Simulation summary

trigonal Zn8AgMg3 (space group P3m1), neutral vacancy on the magnesium sublattice (next to 3 Ag, 1 Mg and 12 Zn), 36 atoms/cell; BEEF-vdW; average DOS within approximately ±0.4 eV of the Fermi level: 0.272 states/eV per atom
monoclinic In3Se2S2 (space group C2/m), (110) facet, 3.7 Å thick film; HSE06 hybrid DFT (remark: doubtful: it includes the strain energy of another functional's geometry); surface energy γ: 0.3 J/m2
tetragonal Mo5V4 (space group I4/mmm), (110) facet, 12.9 Å thick film; GGA-PBEsol; average DOS within approximately ±0.2 eV of the Fermi level: 0.776 states/eV per atom
trigonal Zn4Hg2SeTe5 (space group P3m1), neutral interstitial oxygen atom, supercell size: 36 atoms, reference: pure elements; MACE-MPA-0 (machine-learned potential) (remark: doubtful); formation enthalpy: -0.5 eV
rhombohedral W4Fe6V6ZrHf7 (space group R3m); GGA-PBEsol; total magnetic moment per atom: 0.2 μ_B/atom
monoclinic Sn3In8Sr3 (space group C2/m), neutral vacancy on the tin sublattice (10-fold site), supercell size: 28 atoms, reference: pure elements; PET-OMAD-S (machine-learned potential); formation enthalpy: 0.2 eV
WV2O6 (space group P42/mnm), (001) surface, 17.2 Å film; BEEF-vdW (remark: doubtful: the cells may differ in a second way, such as a distortion that only some of them made, so their differences needn't come from the stated change); E_vac − E_F: 4.2 eV
monoclinic Sn2Pb2SeTe3 (space group C2/m), substitutional chlorine on the tellurium site (next to 4 Pb and 2 Sn), with 16.7% chlorine; r2SCAN meta-GGA; lattice parameter along the a axis: 14.59 angstrom; unit-cell parameter b: 4.514 angstrom; lattice parameter c: 7.895 angstrom; volumetric strain based on volume per atom: -0.889 %
rhombohedral PtNiSr3O6 (space group R-3c), neutral interstitial fluorine atom, 44 atoms/cell; r2SCAN meta-GGA; max. displacement of host atoms: 0.461 angstrom
TiNiAg (space group I4mm); r2SCAN meta-GGA; volume: 14 Å³ per atom
monoclinic Al3GaIn4N8 (space group Pm), neutral vacancy on the indium sublattice (site 4 of 4), 32 atoms/cell; optB88-vdW; total spin moment m_s of the cell: 3 μB; largest on-site spin moment: 0.455 μB
triclinic W2Nb2S5Se3 (space group P1), substitutional antimony on the selenium site (site 3 of 3), substitution level 1/6; vdW-DF (remark: doubtful: it includes the strain energy of another functional's geometry); ΔE_sub: 2.0 eV
hexagonal Sn2In3RhSc3 (space group P-62m); HSE06 hybrid DFT (remark: doubtful: it includes the strain energy of another functional's geometry); formation energy from the elements: -0.6 eV/atom
tetragonal HgAg2GeTe4 (space group I-4); MS-B86bl; calculated E_gap (HOMO-LUMO): 0.029 eV
orthorhombic TaLaN2O (space group Pmc21), (110) facet, 9.9 Å thick film; r2SCAN meta-GGA; electron affinity χ: 3.5 eV
hexagonal Au2Nb (space group P6/mmm), substitutional tungsten on the niobium site, substitution level 1/9; r2SCAN meta-GGA; lattice parameter along the a axis: 4.656 angstrom; lattice parameter c: 2.741 angstrom; avg. dopant–NN distance (14 neighbors): 2.967 angstrom; volumetric strain based on volume per atom: -0.344 %
Hg2Zn4S2Te3Se (space group Cm); r2SCAN meta-GGA (remark: doubtful: it includes the strain energy of another functional's geometry); formation energy from the elements: -0.5 eV/atom
tetragonal Pt3Co2 (space group I4/mmm); MACE-MPA-0 (machine-learned potential); polycrystalline shear modulus in the Voigt-Reuss-Hill approximation: 103.9 GPa; Hill-averaged Young's modulus: 273.3 GPa; C11: 428.8 GPa; C12: 130.3 GPa; C13: 190.4 GPa; C33: 341.9 GPa
tetragonal GeGa2Te4 (space group I-4); GGA-PBEsol; highest Γ-point phonon frequency of the simulation cell: 203.6 cm⁻¹
orthorhombic AgPtLa2Mg4 (space group Amm2), (010) facet, 8.8 Å thick film; HISS; E_vac − E_F: 3.2 eV
orthorhombic AgKRbP (space group Amm2), substitutional strontium on the rubidium site, substitution level 1/8; GGA-PBEsol; calculated largest gap near E_F: 1.072 eV; calculated E_gap (HOMO-LUMO): 0.000 eV
orthorhombic Mo2WTa3 (space group Cmmm), (100) facet, 9.2 Å thick film; r2SCAN+SOC; E_vac − E_F: 4.8 eV
tetragonal Al2Ni9Ge (space group P4/mmm), neutral vacancy on the nickel sublattice (site 1 of 4), supercell size: 48 atoms, reference: pure elements; r2SCAN meta-GGA; formation enthalpy: 1.2 eV
Th2S2SeH2, substitutional cerium on the thorium site in a sheet, with 12.5% cerium; r2SCAN+D4 (remark: doubtful); ionization potential (IP): 7.5 eV
triclinic ZrInAgTe3 (space group P-1), substitutional sulfur on the tellurium site (3-fold site), substitution level 1/18; GGA-PBEsol; lattice parameter along the a axis: 4.046 angstrom; unit-cell parameter b: 8.741 angstrom; lattice parameter c: 9.882 angstrom; avg. dopant–NN distance (3 neighbors): 2.523 angstrom; volumetric strain based on volume per atom: -0.878 %
Ag2PdSn (space group P-6m2), In substituting for Pd, 1 in 9; DFT-LDA (remark: doubtful: it includes the strain energy of another functional's geometry); ΔE_sub: -1.4 eV
tetragonal Zn2Au2Pt3Pd (space group I4mm); r2SCAN meta-GGA; volume: 15 Å³ per atom
orthorhombic VZr2Hf4Sb2 (space group Amm2); WC; average DOS within approximately ±0.4 eV of the Fermi level: 0.804 states/eV per atom
monoclinic HgAg4Ge2S7 (space group Cc), substitutional zinc on the silver site (site 4 of 4), substitution level 1/8; PET-OMat-S (machine-learned potential); ΔE_sub: -0.6 eV
HgSbP (space group P3m1), Ge substituting for Sb, 1 in 9; GGA-PBEsol; average DOS within approximately ±0.4 eV of the Fermi level: 0.322 states/eV per atom
tetragonal AlAgSiSe4 (space group I-4); MACE-MPA-0 (machine-learned potential); bulk elastic modulus: 33 GPa
ZnSr2PAs, (100) surface slab, ≈14-Å-thick layer with the outermost P substituted by N, indices in the ordered crystal's lattice basis; HSE12+SOC; calculated E_g (direct): 1.285 eV